According to r2SCAN molecular dynamics, the recoil ejection of Si from the surface of a-SiO<sub>2</sub> with 1.4 free OH/nm² (kick along the outward normal to the Si atom, which has 4 Si-O bonds to the surface and lies 1.27 Å below the highest atom, 1.45 nm² cell at 0 K, one trajectory after a recoil of 23.43 eV) (remark: a learned potential made the glass) has a force on Si at 4.35 fs (positive back toward the surface) of 8.27 eV/Å, a force on Si at 9.1 fs (positive back toward the surface) of 4.08 eV/Å, a force on Si at 13.36 fs (positive back toward the surface) of 8.12 eV/Å, a force on Si at 19.13 fs (positive back toward the surface) of 6.58 eV/Å, a force on Si at 25.94 fs (positive back toward the surface) of 6.49 eV/Å and a force on Si at 32.88 fs (positive back toward the surface) of 4.64 eV/Å.